Simulation summary

Formula, Space group, System, Functional, Remark, Result
V2Ir9Zn, P4/mmm, "Cr substituting for V, 1 in 8", vdW-DF2, doubtful: it includes the strain energy of another functional's geometry, ΔE_sub 1.16 eV
Ag2Cu2TiS4, I-42m, "scandium at the titanium position, 1/4 substitution", PBEsol, -, ΔE_sub 0.45 eV
CsNa2F3, Immm, -, PBEsol, -, cell parameter a 3.878 Å; cell length b 4.568 Å; cell length c 11.71 Å
VPt4SSe9, P3m1, "neutral platinum-on-selenium antisite defect (site 9 of 9), vs. pure elements, 45 atoms/cell", r2SCAN+D3(BJ), -, energy of formation 0.99 eV
Co3Si, Cmcm, "(010) surface, 11.0 Å thick layer", PBEsol+DMFT, -, largest persistent d-electron local moment in the paramagnet 1.677 μ_B; largest instantaneous d-shell magnetic moment 1.878 μ_B
Zr4Sn, Imma, -, r2SCAN, -, formation enthalpy -0.25 eV/atom
Ti6Ga2Se, Fm-3m, -, revPBE0, -, computed E_gap 0.26 eV
Zr2ZnN, Cmcm, "(100) surface, 6.5 Å thick layer", HISS, -, computed E_gap 0.00 eV
NpCu2Ge2, I4/mmm, "(100) surface, 4.0 Å film", PBEsol+SOC, -, magnetization M 0.74 μ_B/atom
TiHf2NbO8, Cmmm, "neutral vacancy on the oxygen sublattice (next to 2 Hf and 1 Nb), supercell of 24 atoms", TASK, doubtful: the cell's symmetry or starting geometry may have kept it from a lower structure, maximum local spin moment 0.754 μ_B
Ta8Nb2C7S, Cc, far pair, HISS, -, mean density of states in a window of roughly ±0.4 eV centred on E_F 0.273 states/eV per atom
YSc4AlN6, Pmm2, "neutral Y vacancy, 48-atom cell", HSE06, "doubtful: the moment doesn't fit the electron count, so bands are partly filled on this k-mesh", computed maximum bandgap in the neighbourhood of the Fermi energy 0.480 eV; computed electronic gap between occupied and empty levels 0.000 eV; M_tot per cell 1.75 μ_B; maximum local spin moment 0.397 μ_B
Pd2In3, P-3m1, "cobalt at the palladium position, 1/12 substitution", HSE06, -, ΔE_sub 2.48 eV
Ni8P, I4/mmm, "(100) surface, 10.9 Å thick layer", PBEsol+DMFT, -, largest persistent d-electron local moment in the paramagnet 0.635 μ_B; largest instantaneous d-shell magnetic moment 1.040 μ_B; effective mass enhancement 2.045
La2AgCu, Pmc21, "(110) surface, 3.7 Å thick layer", r2SCAN, -, ⟨d_NN⟩ 2.818 Å; extent of the slab's atomic coordinates along the surface normal 2.886 Å; shortest interatomic distance d_min 2.691 Å
Mg3BN3, P63/m, "(0001) surface, 6.7 Å film", r2SCAN, -, E_vac − E_CBM 2.58 eV
Ta2Si (ditantalum silicide), I4/mcm, "molybdenum at the silicon position, 1/8 substitution", r2SCAN, -, "cell parameter a 6.212 Å; cell length c 5.077 Å; doped-site bond distance d_avg, averaged over the 10 nearest neighbours 2.649 Å; change in average atomic volume 1.970 %"
NbPt6Ni2, -, "(100) film, about 11 Å thick (on the ordered crystal's own axes), with Pd for the outermost Pt", PBEsol, -, mean density of states in a window of roughly ±0.2 eV centred on E_F 0.970 states/eV per atom
ordered TiSi0.5Ge1.5, C222, "neutral germanium-on-silicon antisite defect, vs. pure elements, 36 atoms/cell", HSE06, doubtful: it includes the strain energy of another functional's geometry, energy of formation 0.14 eV
ordered In0.8Ga0.2Te0.6Se0.4, R3m, "(010) surface, 8.4 Å thick layer", HSE06, -, mean density of states in a window of roughly ±0.2 eV centred on E_F 0.211 states/eV per atom
Mo3VSe3Te5, P3m1, "neutral vanadium-on-selenium antisite defect (site 1 of 3), supercell of 36 atoms", TASK, -, mean density of states in a window of roughly ±0.4 eV centred on E_F 0.207 states/eV per atom; electron spin polarization in an energy window around E_F 65.24 %; M_tot per cell 10.02 μ_B; maximum local spin moment 3.235 μ_B
PdPtSn, P-62m, "bismuth at the tin position (next to 6 Pd and 3 Pt), 1/9 substitution", SCAN+rVV10, doubtful: it includes the strain energy of another functional's geometry, ΔE_sub 1.21 eV
LaScO3 (lanthanum scandate), R-3, -, PBEsol, -, elastic constant C44 46.57 GPa; ν (Hill average) 0.346; longitudinal wave velocity of the polycrystalline aggregate 6.017 km/s; aggregate shear-wave velocity V_S 2.921 km/s; elastic Debye temperature θ_D 404.9 K
Sn3Sb4, C2/m, "bismuth at the tin position (site 1 of 3), 1/18 substitution", r2SCAN, -, mean density of states in a window of roughly ±0.4 eV centred on E_F 0.379 states/eV per atom